DFT results

tetragonal TaHfN$_2$ [P4/mmm, no. 123] by r²SCAN -> formation energy -1.42 eV per atom
tetragonal Ni$_{20}$CsN$_4$ [P4/mmm, no. 123] by r²SCAN -> formation energy 0.05 eV per atom
monoclinic ordered Ba$_{0.5}$Sr$_{0.5}$Bi$_3$ [Cm, no. 8] by r²SCAN+rVV10 -> formation energy -0.54 eV per atom
monoclinic lutetium pyrogermanate (Lu$_2$Ge$_2$O$_7$) [C2/m, no. 12] by HSE06 -> formation energy -2.69 eV per atom
tetragonal sodium bismuth sulfide (NaBiS$_2$) [P4$_1$2$_1$2, no. 92] by r²SCAN+rVV10 -> formation energy -0.88 eV per atom
triclinic Mo$_7$TaGdCa$_8$Sr$_7$Ba$_8$O$_{48}$ [P1, no. 1] by r²SCAN -> formation energy -2.98 eV per atom
tetragonal Cd$_3$As$_2$S$_8$ [P$\bar{4}$n2, no. 118] by HSE06+D3 -> formation energy -0.31 eV per atom
cubic Al$_{16}$Fe$_7$Ti$_6$ [Fm$\bar{3}$m, no. 225] by r²SCAN -> formation energy -0.33 eV per atom
orthorhombic Pt$_7$RhZr$_2$ [Cmmm, no. 65] by r²SCAN -> formation energy -0.87 eV per atom
hexagonal tricopper arsenide (Cu$_3$As) [P6$_3$cm, no. 185] by r²SCAN+rVV10 -> formation energy 0.06 eV per atom [measured: Cu3As (phase not stated): formation enthalpy = -11.715 kJ/mol (298.15 K)]
hexagonal ZrHf$_3$CsN$_5$ [P6$_3$mc, no. 186] by r²SCAN+rVV10 -> formation energy -1.74 eV per atom
orthorhombic Ca$_2$CO$_4$ [Pnma, no. 62] by r²SCAN -> formation energy -2.57 eV per atom
monoclinic aluminum monotelluride (AlTe) [C2/m, no. 12] by r²SCAN+rVV10 -> formation energy -0.44 eV per atom
Y2Co3Si6 [P-3m1] by r²SCAN -> formation energy -0.66 eV per atom
GdAlTi15Ge15O48 [#146] by r²SCAN+U+rVV10 -> formation energy -2.51 eV per atom
tetragonal InKS$_2$ [I4/mcm, no. 140] by HSE06+D3 -> formation energy -1.13 eV per atom